Calculated properties

r2SCAN gives the Mg-Pd-In-Ga compound Mg₄Pd₂InGa (space group P6̄m2, No. 187) a states at the Fermi level per eV per atom of its element (Pd 4d) of 0.13, a states at the Fermi level per eV per atom of its element (In 5s) of 0.051, a states at the Fermi level per eV per atom of its element (In 5p) of 0.68, a states at the Fermi level per eV per atom of its element (Ga 4s) of 0.049 and a states at the Fermi level per eV per atom of its element (Ga 4p) of 0.66.

r2SCAN gives molybdenum rhodium boride (Mo₂RhB₂) (space group Immm, No. 71) a states at the Fermi level per eV per atom of its element (Mo 4d) of 0.61, a states at the Fermi level per eV per atom of its element (Rh 4d) of 0.52 and a states at the Fermi level per eV per atom of its element (B 2p) of 0.077.

r2SCAN gives the Mo-Fe-Ni compound MoFeNi (space group C2/m, No. 12) a states at the Fermi level per eV per atom of its element (Mo 4d) of 0.64, a states at the Fermi level per eV per atom of its element (Fe 3d) of 0.79 and a states at the Fermi level per eV per atom of its element (Ni 3d) of 0.47.

r²SCAN+rVV10 predicts that La6Bi2Te3Se (space group C2/m) has a states at the Fermi level per eV per atom of its element (Se 4p) of 0.038.

r2SCAN predicts that manganese tin boride (Mn₈Sn₂B₃) (space group Pmmn, No. 59) has a states at the Fermi level per eV per atom of its element (Mn 3d) of 0.48, a states at the Fermi level per eV per atom of its element (Sn 5s) of 0.032, a states at the Fermi level per eV per atom of its element (Sn 5p) of 0.24 and a states at the Fermi level per eV per atom of its element (B 2p) of 0.12.

r²SCAN+rVV10 gives K3Ga2Sb2 (space group Immm) a states at the Fermi level per eV per atom of its element (Ga 4s) of 0.002, a states at the Fermi level per eV per atom of its element (Ga 4p) of 0.47, a states at the Fermi level per eV per atom of its element (Sb 5s) of 0.003 and a states at the Fermi level per eV per atom of its element (Sb 5p) of 0.30.

r2SCAN predicts that calcium scandium selenide (CaSc₄Se₅) (space group C2/m, No. 12) has a states at the Fermi level per eV per atom of its element (Ca 3d) of 0.16, a states at the Fermi level per eV per atom of its element (Sc 3d) of 1.02 and a states at the Fermi level per eV per atom of its element (Se 4p) of 0.047.

r2SCAN gives the Sr-Pd-Ag compound Sr₃PdAg₂ (space group Pnma, No. 62) a states at the Fermi level per eV per atom of its element (Sr 4d) of 0.52, a states at the Fermi level per eV per atom of its element (Pd 4d) of 0.11 and a states at the Fermi level per eV per atom of its element (Ag 4d) of 0.024.

r2SCAN gives the Ba-Ca-Au compound Ba₃Ca₂Au₃ (space group Cmcm, No. 63) a states at the Fermi level per eV per atom of its element (Ba 5d) of 1.13, a states at the Fermi level per eV per atom of its element (Ca 3d) of 0.48 and a states at the Fermi level per eV per atom of its element (Au 5d) of 0.045.

r2SCAN predicts that the Ta-Rh-Sn compound TaRh₆Sn (space group P4/mmm, No. 123) has a states at the Fermi level per eV per atom of its element (Ta 5d) of 0.25, a states at the Fermi level per eV per atom of its element (Rh 4d) of 0.54, a states at the Fermi level per eV per atom of its element (Sn 5s) of 0.024 and a states at the Fermi level per eV per atom of its element (Sn 5p) of 0.10.

r2SCAN predicts that the Ca-Mg-Ag compound CaMg₃Ag₂ (space group P6/mmm, No. 191) has a states at the Fermi level per eV per atom of its element (Ca 3d) of 0.55 and a states at the Fermi level per eV per atom of its element (Ag 4d) of 0.023.

r2SCAN gives Pu2C3-type Y₂C₃ a states at the Fermi level per eV per atom of its element (Y 4d) of 0.31 and a states at the Fermi level per eV per atom of its element (C 2p) of 0.16.

r2SCAN predicts that the Ca-Pt-Zn-Al compound Ca₂Pt₃ZnAl₄ (space group P4̄m2, No. 115) has a states at the Fermi level per eV per atom of its element (Ca 3d) of 0.48, a states at the Fermi level per eV per atom of its element (Pt 5d) of 0.25, a states at the Fermi level per eV per atom of its element (Zn 3d) of 0.015 and a states at the Fermi level per eV per atom of its element (Al 3p) of 0.56.

r2SCAN predicts that the Mg-Ag-Al compound Mg₃Ag₄Al (space group I4/mmm, No. 139) has a states at the Fermi level per eV per atom of its element (Ag 4d) of 0.027 and a states at the Fermi level per eV per atom of its element (Al 3p) of 0.37.

r2SCAN gives nickel phosphide (Ni₃P) (space group Cmcm, No. 63) a states at the Fermi level per eV per atom of its element (Ni 3d) of 0.40 and a states at the Fermi level per eV per atom of its element (P 3p) of 0.20.

r2SCAN gives Heusler Pd2ZrAl (space group Fm-3m) a states at the Fermi level per eV per atom of its element (Pd 4d) of 0.37, a states at the Fermi level per eV per atom of its element (Zr 4d) of 1.10 and a states at the Fermi level per eV per atom of its element (Al 3p) of 0.50.